* Si, H–Ag defect pair (H_i–Ag_Si), charge -1, spin 1/2, about Cs symmetry, nucleus: Ag with 1 H at 1.76 Å and 4 Si at 2.36 to 2.79 Å, part of the defect, 2.45 Å from the atom with the most spin: DD-PBE0 on HSE06 geometries (remark: not fully relaxed) spin-up minus spin-down electron count in the atom's Voronoi cell 0.147 electrons